DFT results

We ran HLE17 on orthorhombic Mg2ZnCdPt2O8 (space group #44) (+0.5% strain applied along the [010] axis) and found that its computed energy band gap is 1.58 eV.
We ran DFT-PBEsol on hexagonal LaCu2Ag3 (space group #191) and found that its electrical resistivity at 300 K is 26.4 μΩ cm.
We ran DFT-PBEsol on trigonal Mg3Mn2HgSe6 (space group #156) (remark: not the ground state) and found that its lowest zone-centre optic mode frequency (negative when imaginary) is 19.80 1/cm.
When Be4Te3Se (space group Amm2) (+3% biaxial strain in the (010) plane) is calculated with AM05 (remark: without LO-TO splitting), the top zone-centre optical mode is 504 1/cm.
When monoclinic LiSnBr3 (space group #11) is calculated with DFT-r2SCAN, the average distance d_avg from Sn to the 6 nearest atoms is 3.009 angstrom.
We ran optPBE-vdW on cubic zirconium monosilicide (space group #216) and found that its formation enthalpy is 0.36 eV atom⁻¹. In experiments on ZrSi (phase not stated), the formation enthalpy is -35.3 kcal/mol (298 K).
We ran rVV10 on rhombohedral Sn2HfSiO6 (space group #146) (-2% (0001) biaxial strain) (remark: without LO-TO splitting) and found that its top zone-centre optical mode is 692 1/cm.
We ran DFT-r2SCAN on orthorhombic Al2TaNbO8 (space group #71) and found that its a is 5.974 angstrom, its unit-cell parameter b is 6.380 angstrom, its lattice parameter c is 6.497 angstrom, its crystal density is 6.113 g/cm^3 and its average nearest-neighbor distance is 1.939 angstrom.
We ran DFT-r2SCAN on TaMo3 (space group Immm) and found that its a is 3.185 angstrom, its unit-cell parameter b is 4.499 angstrom, its lattice parameter c is 9.012 angstrom, its crystal density is 12.06 g/cm^3, its average nearest-neighbor distance is 2.738 angstrom and its average distance d_avg from Ta to the 14 nearest atoms is 2.941 angstrom.
We ran DFT-HSE06 on ThCr2Si2-type SrCo2Si2 (space group I4/mmm) (-0.5% biaxial strain in the (001) plane) and found that its lowest zone-centre optic mode frequency (negative when imaginary) is 154.8 1/cm.
When tetragonal TaW2Ga (space group #123) is calculated with WC, the N(E) within ~0.2 eV of E_F is 0.701 states/eV per atom and the average Fermi velocity is 3.566 10⁵ m/s.
We ran DFT-PBEsol on orthorhombic SnGe3O8 (space group #65) and found that its bulk modulus B is 217 GPa.
We ran DFT-HSE06 on tetragonal VMo2 (space group #139) and found that its atomic volume is 14.5 A^3/atom.
When Mg2STe (space group I-42d) is calculated with DFT-PBEsol, the formation enthalpy is -1.09 eV atom⁻¹.
We ran DFT-HSE06 on trigonal CdZn5S4Se2 (space group #156) (under +2.25% shear between [11-20] and [1-100]) and found that its average nearest-neighbor distance is 2.389 angstrom, its shortest Cd–X distance (X in the first shell) is 2.529 angstrom and its longest Cd bond length in the first coordination shell is 2.576 angstrom.
We ran DFT-PBEsol on TaPtAl (space group F-43m) and found that its atomic volume is 18.1 A^3/atom.